crystal & symmetry & case & theory & remark & isotropic ⁶⁹Ga hyperfine coupling a [MHz] & axial ⁶⁹Ga hyperfine coupling b (A∥ = a + 2b) [MHz] \\
\hline
hexagonal gallium(III) nitride & - & manganese–indium defect pair (Mn_Ga–In_Ga), charge -1, spin 5/2, about Cs symmetry, nucleus: Ga with 4 N at 1.90 to 1.96 Å, 3.16 Å from the atom with the most spin, mean of 2 alike & r2SCAN on HSE06 geometries & the isotropic part lacks core polarization; in a test radical the isotropic part was over 25% off the all-electron value & 9.61 & 0.53 \\
beta-gallium(III) oxide & - & sulfur–magnesium defect pair (S_O–Mg_Ga), charge 0, spin 1/2, on the O site with 3 Ga at a mean 1.91 Å and the Ga site with 6 O at a mean 2.00 Å, about C1 symmetry, nucleus: Ga with 3 O at 1.81 to 1.83 Å and 1 S at 2.21 Å, 2.21 Å from the atom with the most spin & hybrid DFT (HSE06) & this charge is never the stable one; the isotropic part lacks core polarization & -48.5 & -1.75 \\
zinc-blende gallium(III) arsenide & F-43m & vacancy–selenium defect pair (V_Ga–Se_As), charge 0, spin 1, about Cs symmetry, nucleus: Ga with 4 As at 2.46 to 2.48 Å, 4.52 Å from the atom with the most spin, mean of 2 alike & DD-PBE0 on HSE06 geometries & the ground state is unsure; the isotropic part lacks core polarization & 17.1 & 4.42 \\
zinc-blende gallium(III) phosphide & F-43m & oxygen–nitrogen defect pair (O_P–N_P), charge 0, spin 1/2, about Cs symmetry, nucleus: Ga with 4 P at 2.36 Å, 3.89 Å from the atom with the most spin, mean of 2 alike & r2SCAN on HSE06 geometries & the isotropic part lacks core polarization; in a test radical the isotropic part was over 25% off the all-electron value & 77.9 & 4.75 \\